First-principles data

Within DFT (r2SCAN), Pb<sub>Al</sub> in nickel aluminum oxide [I4<sub>1</sub>/amd, tetragonal] (1/8 substitution) (remark: doubtful: the run may have ended in a false, metastable or unconverged electronic or spin state) is found to have a ΔE<sub>sub</sub> of 6.75 eV. Pt<sub>Ti</sub> in TiPdGe [P31m, trigonal] (1/9 substitution) was studied in DFT (PBEsol), where its ΔE<sub>sub</sub> equals 1.59 eV. Within PET-OMAD-S (machine-learned potential), Br<sub>Se</sub> in Sc<sub>5</sub>Se<sub>4</sub> [I4/m, tetragonal] (1/12 substitution) is found to have a ΔE<sub>sub</sub> of 1.17 eV. Within DFT (PBEsol), Si<sub>P</sub> (next to 3 Al and 1 In) in InAl<sub>5</sub>P<sub>6</sub> [C222, orthorhombic] (1/12 substitution) (remark: doubtful) is found to have a ΔE<sub>sub</sub> of 2.25 eV.